Simulation summary

PBEsol run on AgCrHfS4 in P2/m, -0.8% uniaxial strain along [100] finished: calculated VBM–CBM gap = 0.0 eV
PET-OMat-S+D3(BJ) (machine-learned potential) run on Cu2S2Se2W in Fmm2, [010] axis strained uniaxially by -0.8% finished: average volume per atom = 21 Å³ per atom